DFT results

When antifluorite Rb2Se (space group Fm-3m) is calculated with DFT (r2SCAN), the density is 3.18 g/cm³, the energy above competing phases is -180 meV/atom and the cohesive energy is 2.60 eV/atom. Experiment gives it a density of 3.22 g/cm³ (cubic, 298 K) and a cohesive energy of 2.78 eV per atom (heats of formation).
When tetragonal CaHfN2 (space group No. 141) is calculated with DFT (r2SCAN), the density is 7.95 g/cm³, the energy above competing phases is 114 meV/atom and the cohesive energy is 6.21 eV/atom.
When tetragonal YZr2VO8 (space group No. 121) is calculated with DFT (r2SCAN), the density is 5.32 g/cm³, the energy above competing phases is 60 meV/atom and the cohesive energy is 7.03 eV/atom.
We ran rev-vdW-DF2 on trigonal Ti3HCl5 (space group No. 157) and found that its density is 3.12 g/cm³ and its energy above competing phases is 141 meV/atom.
We ran DFT (r2SCAN) on CsPt2Si2 (space group I4/mmm) and found that its density is 7.70 g/cm³, its energy above competing phases is 85 meV/atom, its cohesive energy is 4.81 eV/atom and its states at Fermi level is 0.52 per eV per atom.
We ran DFT (r2SCAN) on orthorhombic Ca2Bi2O7 (space group No. 74) and found that its density is 6.52 g/cm³, its energy above competing phases is -19 meV/atom and its cohesive energy is 4.46 eV/atom.
When monoclinic CsKC4Bi3Se (space group No. 6) is calculated with r²SCAN+rVV10, the density is 5.89 g/cm³, the energy above competing phases is 129 meV/atom, the cohesive energy is 4.56 eV/atom and the states at Fermi level is 0.08 per eV per atom.
When tetragonal LaPd2 (space group No. 139) is calculated with DFT (r2SCAN), the density is 9.08 g/cm³, the energy above competing phases is 31 meV/atom, the cohesive energy is 4.87 eV/atom and the states at Fermi level is 0.30 per eV per atom.
When Ti5Sn2O12 (space group P21/m) is calculated with r²SCAN+U+rVV10, the density is 2.93 g/cm³ and the energy above competing phases is 118 meV/atom.
When orthorhombic LaTa3O9 (space group No. 51) is calculated with DFT (r2SCAN), the density is 7.53 g/cm³, the energy above competing phases is 16 meV/atom and the cohesive energy is 7.40 eV/atom.
We ran DFT (r2SCAN) on orthorhombic TiFeSi2 (space group No. 55) and found that its density is 5.19 g/cm³, its energy above competing phases is -16 meV/atom, its cohesive energy is 5.24 eV/atom and its states at Fermi level is 0.47 per eV per atom.
We ran DFT (r2SCAN) on tetragonal CuCd15Ge15BiAs32 (space group No. 81) and found that its density is 5.58 g/cm³, its energy above competing phases is 17 meV/atom, its cohesive energy is 2.82 eV/atom and its states at Fermi level is 0.00 per eV per atom.
We ran DFT (r2SCAN) on KMo3N4 (space group P-3m1) and found that its density is 7.13 g/cm³, its cohesive energy is 5.12 eV/atom and its states at Fermi level is 0.17 per eV per atom.
When monoclinic TiSi2O6 (space group No. 5) is calculated with r²SCAN+U, the density is 2.58 g/cm³.
We ran r²SCAN+rVV10 on tetragonal CdZnP4 (space group No. 76) and found that its density is 3.94 g/cm³, its energy above competing phases is 16 meV/atom and its cohesive energy is 3.10 eV/atom.
We ran r²SCAN+rVV10 on triclinic KNaSbAsF10 (space group No. 1) and found that its density is 3.51 g/cm³, its energy above competing phases is 42 meV/atom and its cohesive energy is 3.86 eV/atom.
When trigonal Sr2CdS3 (space group No. 164) is calculated with DFT (r2SCAN), the density is 4.27 g/cm³, the energy above competing phases is 61 meV/atom and the cohesive energy is 4.10 eV/atom.
We ran DFT (r2SCAN) on CaNb2O4 (space group Pbcm) and found that its density is 5.48 g/cm³, its energy above competing phases is -80 meV/atom and its cohesive energy is 6.69 eV/atom.
When monoclinic magnesium pyrovanadate (Mg2V2O7) (space group No. 14) is calculated with DFT (r2SCAN), the density is 3.29 g/cm³, the energy above competing phases is 24 meV/atom and the cohesive energy is 5.73 eV/atom. In the lab, Mg2V2O7 (triclinic, P-1) shows a density of 3.26 g/cm³ (from X-ray cell).
We ran DFT (r2SCAN) on trigonal Ni3Ga2Ge (space group No. 164) and found that its density is 8.90 g/cm³, its energy above competing phases is 117 meV/atom, its cohesive energy is 4.16 eV/atom and its states at Fermi level is 0.32 per eV per atom.
When trigonal Cs4Ca4La10Te15 (space group No. 164) is calculated with r²SCAN+rVV10, the density is 5.13 g/cm³, the energy above competing phases is 34 meV/atom, the cohesive energy is 4.45 eV/atom and the states at Fermi level is 0.53 per eV per atom.
We ran DFT (r2SCAN) on hexagonal BaCuAu (space group No. 194) and found that its density is 8.31 g/cm³, its energy above competing phases is 58 meV/atom, its cohesive energy is 3.59 eV/atom and its states at Fermi level is 0.36 per eV per atom.
When cubic Li3Pd (space group No. 225) is calculated with DFT (r2SCAN), the density is 3.65 g/cm³, the energy above competing phases is 6 meV/atom, the cohesive energy is 2.47 eV/atom and the states at Fermi level is 0.25 per eV per atom.
We ran DFT (r2SCAN) on ZrTa3N6 (space group P21/m) and found that its density is 10.88 g/cm³, its energy above competing phases is 27 meV/atom, its cohesive energy is 7.21 eV/atom and its states at Fermi level is 0.17 per eV per atom.